Computed values

* ordered CoAl<sub>1.5</sub>Ga<sub>0.5</sub> [Pn-3m, cubic]: DFT-HSE06 theoretical band gap 0.0 eV
* LiSrP [P-6m2], (11-20) surface, 10.6 Å film: DFT-PBEsol surface energy 0.9 J/m2
* Cu<sub>2</sub>Zn<sub>3</sub>HgB<sub>2</sub>Se<sub>8</sub> [C2, monoclinic]: GW (G0W0@r²SCAN) theoretical band gap 1.3 eV
* Y<sub>4</sub>CNO<sub>2</sub> [I4/mmm, tetragonal]: DFT-PBEsol density of states within about 0.4 eV of the Fermi level 0.204 states/eV per atom
* MgPd<sub>8</sub> [I4/mmm, tetragonal], (1 0 0)-oriented surface, 8.2 Å film: DFT-r2SCAN work function 4.6 eV
* ordered Mg<sub>0.2</sub>Cd<sub>0.8</sub>Te [R3m, rhombohedral], (11-20)-oriented surface, 4.6 Å film: DFT-HSE06 surface energy 0.2 J/m2
* Ti<sub>2</sub>NbPt<sub>3</sub> [Imma, orthorhombic]: PBEsol+DMFT largest lasting moment of a d shell in the paramagnet 0.296 μB, largest instantaneous moment of a d shell 1.735 μB, mass enhancement of the quasiparticles 1.209
* RbSr<sub>2</sub>BiO<sub>5</sub> [Immm, orthorhombic]: MACE-MPA-0 (machine-learned potential) (remark: without LO-TO splitting) highest zone-center phonon frequency 560 cm-1
* Mg2SnSiP4 [I-4], (100) surface, 14.5 Å film: DFT (LDA) electron affinity 3.9 eV
* NbNiSi [P4/nmm, tetragonal], substitutional indium impurity at the silicon site, 1 in 8: r²SCAN+rVV10 density of states within about 0.4 eV of the Fermi level 0.687 states/eV per atom
* LaCu<sub>2</sub>P<sub>2</sub>, (10-11) slab, about 12 Å thick (on the ordered crystal's own axes), with Zr for the outermost La: DFT-PBEsol work function 4.9 eV
* In<sub>12</sub>GaSn<sub>3</sub> [P4/mmm, tetragonal], neutral indium vacancy defect (site 3 of 5), 32-atom cell, from the pure elements: DFT-r2SCAN (remark: doubtful) formation energy 0.0 eV
* Ti<sub>3</sub>Ru<sub>2</sub> [P4/mmm, tetragonal]: DFT-r2SCAN density of states within about 0.2 eV of the Fermi level 0.568 states/eV per atom
* PtTe<sub>5</sub> [P2/m, monoclinic], (1 0 0)-oriented surface, 15.3 Å film: DFT (LDA) work function 5.0 eV
* Ge (germanium) [P4<sub>2</sub>/mnm, tetragonal], (0 0 1)-oriented surface, 10.0 Å film, hydrogen-capped: DFT (LDA) ionization energy 5.1 eV
* Ag<sub>2</sub>SnGeTe<sub>4</sub> [Fmm2, orthorhombic], neutral tellurium vacancy defect (site 1 of 2), 32-atom cell, from the pure elements: DFT-r2SCAN formation energy 0.5 eV
* AlIn<sub>2</sub>Se<sub>3</sub> [P1, triclinic]: GW (G0W0@r²SCAN) theoretical smallest direct gap 2.150 eV
* Ba6S5Te [C2/m], neutral S vacancy (site 3 of 3), 36-atom cell: DFT-HSE06 (remark: doubtful: the moment doesn't fit the electron count, so bands are partly filled on this k-mesh) theoretical widest gap near the Fermi level 1.639 eV, theoretical gap between filled and empty levels 0.000 eV, net spin moment of the cell 0.976 μB, largest spin moment on one atom 0.028 μB
* CaAs<sub>2</sub> [Pnma, orthorhombic], (0 1 0)-oriented surface, 9.4 Å film: DFT-r2SCAN ionization energy 4.0 eV
* BaPd<sub>2</sub>Sb<sub>2</sub> [P4/nmm, tetragonal], (1 0 0)-oriented surface, 9.4 Å film: HSE12s (remark: doubtful: it includes the strain energy of another functional's geometry) surface energy 0.7 J/m2
* Hf2GeSiO8 [C2], In substituting for Hf (site 1 of 2), 1 in 4: DFT-r2SCAN lattice constant a 6.777 Å, lattice constant b 10.60 Å, lattice constant c 4.793 Å, mean distance from the doped site to its 8 nearest neighbours 2.271 Å, change in volume per atom 1.876 %
* LaY<sub>3</sub>Lu<sub>4</sub>O<sub>12</sub> [Pm, monoclinic]: DFT-PBEsol onset of strong absorption (10 per μm) 4.749 eV, reflectance at 589 nm 14.73 %, refractive index at 589 nm 2.246, extinction coefficient at 589 nm 0.000, refractive index at 193 nm 2.796, extinction coefficient at 193 nm 1.075
* TaSnSe<sub>2</sub> [P6<sub>3</sub>/mmc, hexagonal]: DFT-HSE06 (remark: doubtful) density of states within about 0.4 eV of the Fermi level 0.326 states/eV per atom
* Sr<sub>3</sub>SSe<sub>2</sub> [Immm, orthorhombic], (0 1 0)-oriented surface, 9.2 Å film: BLYP electron affinity 1.8 eV